Ta3Os3SiB2 (P-62m) / r2SCAN meta-GGA / volume: 13.1 Å³ per atom
thortveitite-type manganese(II) pyrophosphate / DFT (PBE) / net moment: 0.00 μB per atom